Compound; Symmetry; Case; Theory; Theoretical min. direct gap [eV]
monoclinic Pb2Zn4Se4TeS; Cm, no. 8; on the lattice of Zn4Hg2Se4TeS; r2SCANh; 1.311